Formula, Space group, System, Theory, Remark, Result
NiRh2CoLa2, C2/m, -, LDA, -, average DOS within approximately ±0.2 eV of the Fermi level 0.808 states/eV per atom
Sr2Pb, Fm-3m, -, WC, -, lowest ω_opt(Γ) (< 0 if imaginary) 88.37 cm-1
NiPt2Ru3, P4/mmm, ε_biax = +1.5% in the (100) plane, MACE-MPA-0 (machine-learned potential), -, mean atomic volume 14 Å^3/atom
TiYN2, R-3m, -, r²SCAN, -, lowest ω_opt(Γ) (< 0 if imaginary) 168.7 cm-1; phonon contribution to the basal-plane electrical resistivity at room temperature 23.39 uOhm cm; 300 K lattice-scattering resistivity along c 17.24 uOhm cm; electron-phonon interaction constant lambda 0.517; electron MFP at room temperature 5.586 nm
AlScN2, R3m, ε_biax = +2% in the (0001) plane, BEEF-vdW, -, calculated band gap E_g 3.1 eV
Ni3Ir5Co, P31m, -, PBEsol+DMFT, -, max. long-lived d moment (PM state) 0.465 μ_B; largest equal-time local magnetic moment of any d shell 1.571 μ_B; quasiparticle mass enhancement 1.438
SnWS2Se2, R3m, -, rVV10, -, average DOS within approximately ±0.2 eV of the Fermi level 0.309 states/eV per atom
WC-type niobium mononitride, -, shear strain of +1.2% between the [11-20] and [0001] directions, PBEsol, -, average DOS within approximately ±0.2 eV of the Fermi level 0.125 states/eV per atom; strain energy 1.120 meV atom⁻¹; τ 2.805 GPa
GaRu2Y3, P4/mmm, -, GAM, -, mean atomic volume 21 Å^3/atom
barium nickelate (BaNiO3), P6_3mc, +1.5% [11-20] uniaxial strain, optB88-vdW, doubtful, strain energy 1.353 meV atom⁻¹; applied uniaxial stress (σ > 0 for tension) 2.147 GPa
TiIn2CaO6, R3, -, evGW@r²SCAN, -, calculated smallest valence-to-conduction band gap at the same k-point 4.880 eV
Sr2AuN, R-3m, -, PBEsol, -, lowest ω_opt(Γ) (< 0 if imaginary) 62.33 cm-1
ZnHg2Cd2S5, R3m, ε_biax = +0.75% in the (0001) plane, PBEsol, -, strain energy 0.816 meV atom⁻¹; half-trace of the in-plane stress tensor (compression negative) 0.731 GPa
Mo2WSTe5, Cm, -, rVV10, -, mean atomic volume 26 Å^3/atom
AlLaSeS, Pm, -, r²SCAN, -, formation enthalpy -1.6 eV atom⁻¹
Rb3YCl6, R-3, on the lattice of Rb3YBr6, HSE06, -, calculated smallest valence-to-conduction band gap at the same k-point 6.153 eV
Hg3MgSSe2Te, Cm, ε_biax = +1.2% in the (100) plane, HSE06, -, mean atomic volume 30 Å^3/atom
LiAg9, P4/mmm, at the lattice parameters of Ag9Cu, r²SCAN, -, lowest ω_opt(Γ) (< 0 if imaginary) 31.50 cm-1
platinum digermanide (PtGe2), Pnnm, ε_biax = -2% in the (001) plane, r²SCAN+SOC, -, average DOS within approximately ±0.2 eV of the Fermi level 0.424 states/eV per atom
Nb2SrBa3O9, P-3m1, ε_biax = -4.5% in the (10-10) plane, SevenNet-0 (machine-learned potential), -, strain energy 31.51 meV atom⁻¹; half-trace of the in-plane stress tensor (compression negative) -7.045 GPa
Zr2BiNaO6, R3, -, HSE03+SOC, -, calculated smallest valence-to-conduction band gap at the same k-point 4.115 eV; hole effective mass (harmonic mean over directions) 3.574 m0; isotropic shear modulus μ (Hill approximation) 63.52 GPa; polycrystalline Young's modulus (Hill) 156.8 GPa; elastic modulus C11 203.3 GPa; elastic modulus C12 71.78 GPa
Pd3CaB, P4mm, shear strain of +1.5% between the [001] and [110] directions, r²SCAN, -, lowest ω_opt(Γ) (< 0 if imaginary) 110.0 cm-1
Mg2SeTe, P3m1, -, HSE06, -, calculated band gap E_g 2.6 eV
trichromium silicide (Cr3Si), Pm-3n, ε_biax = -1.2% in the (001) plane, revTPSS, -, average DOS within approximately ±0.2 eV of the Fermi level 0.649 states/eV per atom; strain energy 6.261 meV atom⁻¹; half-trace of the in-plane stress tensor (compression negative) -7.603 GPa